Computed values

crystal	space group	functional	Rb quadrupolar coupling constant C_Q (absolute value) [MHz]	highest nuclear quadrupole resonance frequency of rubidium [MHz]	zz component of the Hf electric-field-gradient tensor in its principal axis system [×10²¹ V/m²]	Hf quadrupolar asymmetry parameter η_Q	Hf quadrupolar coupling constant C_Q (absolute value) [MHz]	highest nuclear quadrupole resonance frequency of hafnium [MHz]
HfRb2CsBr8	P2/m, no. 10	r²SCAN+rVV10	8.70	4.38	3.85	1	313	59.9